| crystal | space group | case | theory | remark | result |
|---|---|---|---|---|---|
| Ta3Cu2 | I4/mmm | - | optB86b-vdW | - | volume 15.6 Å³/atom |
| BiSc3S6 | P21/m | (100) surface | r²SCAN | - | surface energy γ 0.57 J/m^2 |
| BaZrN2 | P4/nmm | - | the RPA on formation and cohesion (on r2SCAN's orbitals) | - | E_coh (RPA) 5.73 eV/atom |
| Mo2Fe3Si | P63/mmc | - | r²SCAN | - | bulk modulus B 218 GPa |
| SmCo4B4 | #86 | - | r²SCAN | - | volume 10.2 Å³/atom |
| Sc2Te3 | P-3m1 | - | r2SCAN+rVV10 | - | net magnetic moment μ 0.00 μB per atom |
| PbB2Se4 | P21/c | - | r²SCAN | - | G-modulus 11 GPa; E-modulus 28 GPa |
| SbTe2 | P-3m1 | (11-22) surface | r2SCAN+rVV10 | perhaps lowered by a distortion | surface energy γ 0.27 J/m^2 |
| Mn3InN | #221 | - | GGA-PBEsol | - | volume 11.4 Å³/atom |
| Dy5Bi4Te | #87 | - | r²SCAN | - | ΔE_f -1.22 eV/atom |
| Sb2Se2S | #166 | - | r2SCAN+rVV10 | - | volumetric mass density 5.50 g cm⁻³; energy above the convex hull of competing phases 24 meV atom⁻¹; cohesive energy per atom 3.09 eV/atom |
| Mg2Pt | #227 | - | r²SCAN | - | net magnetic moment μ 0.00 μB per atom |